Calculated properties

LAK on r²SCAN geometries gives an O atom (bonded to 1 Ga and 2 Zn at 1.82 to 1.96 Å) in amorphous InGaZnO$_4$ generated with a cooling rate of 3 K/ps (defect-free, quenched sample 1) (remark: such values missed their lab check; a learned potential made the glass) a ¹⁷O C_Q of -4.10 MHz.
scalar-relativistic PBE0 gives an isolated pair of neutral B and Sr atoms (lowest electronic state found, head-on collision, by centre-of-mass energy) (remark: not checked against measurements) an internuclear separation at closest approach for E = 1000 eV of 0.3718 Å and an internuclear separation at closest approach for E = 3000 eV of 0.2242 Å.
RPBE ΔSCF on r²SCAN+rVV10 geometries gives an F atom (in C4HF5, which has no bond to the surface; bonded to C; F-C 1.34 Å) of reacted hexafluorobutadiene (split into C4HF5 (with H from the slab, with no bond to the surface) and HF (with H from the slab, with no bond to the surface)) on (111) surface of TiN with a full oxygen overlayer where the next nitrogen layer would lie and hydrogen on every third oxygen atom (coverage 1.08 per nm²) (remark: its lab check passed, but had no case like this; an idealized termination; other products may be lower; a charge-transfer final state, so the main line may lie higher) an E$_B$(F 1s) (E$_F$ = 0, calibrated to one experimental line) of 687.26 eV.
r2SCAN gives an extra Ru atom in amorphous W64B20N16 (relaxed from the largest voids, mean over sites) (remark: a learned potential made the glass) a Bader charge of Ru at its equilibrium site of -0.29 e, a volume of the Bader basin of Ru at its resting site of 14.7 Å^3, a Ru magmom, relaxed site of 0.0 Bohr magnetons and a distance from Ru to its nearest neighbor at rest of 2.07 Å.
r2SCAN predicts that an O vacancy in amorphous In-Ga oxide (In:Ga = 1:1) (180-atom sample no. 6) (remark: a learned potential made the glass; not checked against measurements) has a mean relative energy of all O-site configurations, each locally relaxed only, vs. the lowest-energy structure found, charge +2 of 1.67 eV and a standard deviation of the energy among all O sites at charge state +2 after local relaxation only of 0.72 eV.
binary-encounter-Bethe (BEB) theory on Hartree-Fock orbitals with an ωB97M-V threshold predicts that gaseous Si(tBu)Cl3 (name: (tert-butyl)trichlorosilane) (remark: not checked against measurements) has an electron-impact ionisation rate coefficient for Maxwellian electrons at kT = 2 eV of 2.6e-16 m³/s, an electron-impact ionisation rate coefficient for Maxwellian electrons at kT = 3 eV of 2.8e-15 m³/s, an electron-impact ionisation rate coefficient for Maxwellian electrons at kT = 5 eV of 2.3e-14 m³/s and an electron-impact ionisation rate coefficient for Maxwellian electrons at kT = 10 eV of 1.4e-13 m³/s.
rev-vdW-DF2 gives the elementary step MoOCl$_4$* → MoOCl$_3$* + Cl* on NH-covered Mo(110) with 5.3 preadsorbed NH per nm² (1.12 nm² cell) (remark: this method missed its lab check on clean surfaces' barriers; the layer rearranges into a higher form than its reference, and a lower one may exist; no saddle, as the path falls straight to the products; the top lies below the separated reactants or products) a maximum energy along the proposed reaction path, relative to the gas-phase reactant of -5.74 eV.
RPBE gives rhombohedral lithium tantalum oxide LiTaO$_3$ [No. 161] (LiNbO3-type structure, in compression along [10-10], other stresses relaxed) (remark: past the first instability in r2SCAN) a compressive true stress σ$_{true}$ at 18% compressive strain of 43.6 GPa, a compressive true stress σ$_{true}$ at 20% compressive strain of 49.4 GPa, a compressive true stress σ$_{true}$ at 20.5% compressive strain of 49.5 GPa and a compressive true stress σ$_{true}$ at 20.8% compressive strain of 49.1 GPa.
DD-RSH-CAM predicts that cobalt incorporated on the carbon sublattice in 3C-SiC [No. 216] (remark: a lower state may be missing; this method missed its lab check on levels) has a spectral width of the emission at T = 300 K (h⁺ capture, initial q = +1) of 0.46 eV.
ωB97M-V/SMD//B3LYP-D4 with 12 explicit outer waters gives the uptake of one C$_5$H$_8$O$_2$ molecule by [Ti(OH)$_4$(H$_2$O)$_2$](aq) to produce [Ti(C$_5$H$_7$O$_2$)(OH)$_3$(H$_2$O)](aq) with loss of 2 H$_2$O (ligand, in any protonation state: acetylacetonate) (remark: not checked against measurements, and ωB97M-V/SMD's mean absolute error on binding constants is 1.8 log units) a log K value for the reaction at 25 °C of 7.8 and a ΔG° of reaction at 25 °C of -44.7 kJ mol⁻¹.
HSE06-D3(BJ)//r²SCAN+rVV10 predicts that the reaction SiH3* + H* → SiH2* + H2(g) (elimination from an adsorbed fragment; the group's H leaves with the other site's H, and its Si atom bonds to that site) at neighbouring atoms of two dimers in one row (Ge-SiH3 and Ge-H) on otherwise H-covered Si(001)-2×1 (2.36 nm² cell) (remark: not checked against measurements) has a reaction energy with products at infinite separation of 1.10 eV, a ΔE(ads. products), pre-desorption reaction energy of 1.02 eV and a desorption energy of the gaseous product of 0.08 eV.
r2SCAN gives a fluorine interstitial defect in cubic intermetallic Mo$_3$Al [No. 223] (under 1 bar each of HF and H2, if no compound forms) (remark: not checked against measurements) a log10 of the fluorine solubility (atoms per host atom) at 100 °C of -56.4, a log10 of the fluorine solubility (atoms per host atom) at 400 °C of -33.2 and a log10 of the fluorine solubility (atoms per host atom) at 800 °C of -22.4.
PBE0-D3(BJ)/SMD//B3LYP-D4 with no outer waters and a literature proton hydration energy predicts that the formation of [TiF$_3$(OH)$_2$]⁻ from aqueous [TiF$_3$(OH)(H$_2$O)$_2$] with release of H$_2$O and H⁺ (remark: the same calculation in ωB97M-V/SMD missed its lab check; the method's mean absolute error on like measurements is 4.1 log units) has a pKa (25 °C) of 4.5.
HSE06 on r²SCAN+rVV10 geometries gives monoclinic P21/c Hf$_{0.5}$Zr$_{0.5}$O$_2$ with 6.25% cation-site Sc doping and 1.56% of O sites vacant for charge compensation (clamped to the polar phase's (001) plane at +3% biaxial strain, in its own lowest orientation, one quasi-random Hf15Zr15Sc2O63 cell) (remark: not checked against measurements) a HOMO energy relative to the polar Pca2_1 film, anion-aligned of 0.06 eV and a CBM relative to the polar Pca21 film's CBM, anion-aligned of 0.11 eV.
scalar-relativistic r²SCAN gives an isolated neutral Sr–Xe atom pair (lowest electronic state found, positive if the Xe end is positive) an electric dipole moment μ(r = 2.4 Å) of 2.46 D, an electric dipole moment μ(r = 2.6 Å) of 3.23 D, an electric dipole moment μ(r = 2.8 Å) of 3.62 D, an electric dipole moment μ(r = 3 Å) of 3.67 D, an electric dipole moment μ(r = 3.25 Å) of 3.35 D and an electric dipole moment μ(r = 3.5 Å) of 2.82 D.
rev-vdW-DF2//r²SCAN+rVV10 gives MoCl5 adsorbed on a full inhibitor layer of hexafluoroacetylacetone (enol) (bound by Hhfac + OH* → C5HO2F6* + H2O; 2.7 per nm²), less one molecule per cell, on amorphous Al$_2$O$_3$ with 7.2 OH/nm² (1.11 nm² cell) (remark: not checked against measurements; one patch of a glass that a learned potential made; the slab has a lower form) a molecular ΔE$_{ads}$ (negative for binding) of -0.57 eV.
ωB97M-V//r²SCAN+rVV10 predicts that Si(nPr)Cl3 adsorbed on α-cristobalite SiO2(101) with 2.4 OSiMe3 and 2.4 OH per nm² (coverage 0.61 per nm², intact) (remark: not checked against measurements; one of several forms of this termination) has an adsorption energy (negative if bound) of -0.67 eV.
transition-state theory on r²SCAN+rVV10 with PBEsol's prefactor predicts that Rh_1 on Ir(110) (remark: this method missed its lab check on barriers; the program warned about an electronic state; the slab's magnetism may be an artefact) has a hop frequency per pathway in the second easiest direction at 25 °C of 2.1e-14 s⁻¹, a hop frequency per pathway in the second easiest direction at 100 °C of 3.2e-09 s⁻¹, a hop frequency per pathway in the second easiest direction at 250 °C of 0.0026 s⁻¹ and a hop frequency per pathway in the second easiest direction at 400 °C of 4.9 s⁻¹.
r²SCAN+rVV10 gives a single adatom of Cu on W(110) with one quarter of its top-layer sites taken by Bi (remark: this method missed its lab check on metal adatoms; the added element's arrangement is assumed; one such structure, met by chance) a free-atom-referenced adsorption energy once the atom has entered or restructured the surface of -4.726 eV.
a mean-field microkinetic model on optB88-vdW//rev-vdW-DF2 (worse than guessing on published processes) predicts that thermal ALD of NiSi2 on Si-terminated NiSi2(111) from NiCp(NO), then SiH4, then H2 (doses: 10 Pa for 2 s then 100 Pa for 10 s then 100 Pa for 10 s, with 5 s purges) (remark: this model missed its lab check; growth from the precursor alone may be false; the model has no sink for the precursor's carbon, so any that stays limits growth; saturation is unsure, as dense layers rebuild the surface; no growth of NiSi2, with solid SiO2 favoured; that may be false, as this functional puts deposition too far uphill) has a net number of Ni atoms deposited per unit area per cycle at 400 °C of 0.00 atoms/nm² and a net number of Si atoms deposited per unit area per cycle at 400 °C of 0.0058 atoms/nm².
RPBE gives the titanium vacancy in hexagonal titanium silicide Ti$_5$Si$_3$ [No. 193] (remark: the same calculation in r2SCAN missed its lab check on diffusion in compounds) an E$_m$ in the basal plane of 2.89 eV, an activation enthalpy of diffusion perpendicular to c, ΔH$_f$ + ΔH$_m$, at stoichiometry and 300 °C of 5.40 eV, a migration energy along the c axis of 1.50 eV and a Q∥c (formation plus migration), stoichiometric crystal at 300 °C of 4.01 eV.
PBE0-D3(BJ)/SMD//B3LYP-D4 gives the aqueous oxidation of the Si-Si bond of SiH2(OH)-SiH(SiH3)2 (a cluster model of silicon) by H2O2 (3 further explicit waters, etchant at 1 mol/L, multistep oxidation) (remark: this method missed its lab check) a free energy of the pre-reaction complex with respect to the isolated reactants at 25 °C of 20.9 kJ mol⁻¹, a relative Gibbs energy of intermediate 1 (adduct, 25 °C, separated reactants = 0) of 65.4 kJ mol⁻¹, a free energy of the second transition state (2 hydrogen transfers) with respect to the isolated reactants at 25 °C of 67.5 kJ mol⁻¹, a ΔG(IM2) relative to isolated reactants (adduct, T = 25 °C) of 43.1 kJ mol⁻¹, a Gibbs energy of the third transition state relative to the separated reactants (Si-O forms, Si-Si breaks, O-O breaks and H transfer, 25 °C) of 74.6 kJ/mol and a Gibbs free energy of the product complex relative to the separated reactants at 25 °C of -474.3 kJ mol⁻¹.
rev-vdW-DF2//r²SCAN+rVV10 gives the reaction H2O(g) + H* → OH* + H2(g) (exchange with a surface group; the molecule's H atom bonds to the surface group's H atom, and the rest of the molecule stays on the surface) at a surface Ga atom on hydrogen-terminated GaN(0001) surface (H on three top atoms in four, 1.05 nm² cell) (remark: not checked against measurements) a ΔE$_{ads}$ before reaction (negative if bound) of -1.18 eV, an energy of the separated products relative to the separated reactants of -0.38 eV, a reaction energy from separated reactants to adsorbed products, before desorption of -0.54 eV and a desorption energy of the gaseous product of 0.16 eV.
r²SCAN + transition-state theory with r²SCAN vibrations gives the Mo adatom on Mo/Si-terminated A15 Mo3Si(100) (ideal cut, lowest-energy termination) (remark: this method missed its lab check on pure metals' adatoms) a log₁₀ defect diffusivity (cm²/s) at 300 °C along the faster of two perpendicular in-plane axes of -17.7, a log₁₀ of the surface diffusion parameter δD_s (cm³/s) for mass transport on a stoichiometric crystal at 100 °C, along the higher-diffusivity of two orthogonal in-plane axes of -51.1, a log₁₀ of the surface diffusion parameter δD_s (cm³/s) for mass transport on a stoichiometric crystal at 300 °C, along the higher-diffusivity of two orthogonal in-plane axes of -36.7 and a log₁₀ of the surface diffusion parameter δD_s (cm³/s) for mass transport on a stoichiometric crystal at 400 °C, along the higher-diffusivity of two orthogonal in-plane axes of -32.7.